DFT results

Formula, Space group, Case, Functional, Remark, Result, experiment
BaPbTiSnO6, No. 119, -, SevenNet-l3i5+D3(BJ) (machine-learned potential), -, volume 13.3 Å³ per atom, -
TaReS2Se2, No. 156, -, optB88-vdW, -, density of states within about 0.2 eV of the Fermi level 0.754 states/eV per atom, -
plumbous fluoride, No. 19, cell parameters taken from SnF2, PBE, -, electron effective mass 0.72 electron masses, -
YInV2O8, I-4, -, r2SCAN, doubtful: it includes the strain energy of another functional's geometry, formation energy -2.76 eV per atom, -
Pb2HgSeTe2, No. 156, -, PBEsol, doubtful, electron effective mass 0.09 electron masses, -
ordered Hf0.5Ti0.5N, No. 59, "(001)-plane biaxial strain: +1.5%, cell clamped out of plane", PBE, -, computed band gap 0.00 eV, -
MgN2O6, No. 205, cell parameters taken from MnN2O6, PBEsol, -, computed smallest direct gap 3.807 eV, -
purple plague (gold dialuminide), No. 225, pressurized to 6 GPa, PBEsol, -, lattice constant a 5.909 Å; density 8.080 g/cm³; mean distance to the nearest neighbour 2.559 Å; shortest distance from Au to its first shell of neighbours 2.559 Å; longest distance from Au to its first shell of neighbours 2.559 Å; change in volume -4.564 %, "AuAl2 (C1 (fluorite or antifluorite type), Fm-3m) at ambient pressure: a = 5.99 Å; AuAl2 (C1, Fm-3m) at ambient pressure: density 7.5 g/cm³"